DFT results

PBEsol+DMFT predicts that RhSe$_2$O$_8$ (C2/m) has a largest screened d-shell local moment in the paramagnetic phase of 0.846 μB and a maximum instantaneous local moment of a d shell of 1.436 μB.
PBEsol+DMFT predicts that the point defect Ru$_{Ta}$ in TaS$_2$ (tantalum sulfide) (R$\bar{3}$m) (Ru doping level: 25%) has a largest screened d-shell local moment in the paramagnetic phase of 0.668 μB and a maximum instantaneous local moment of a d shell of 1.589 μB.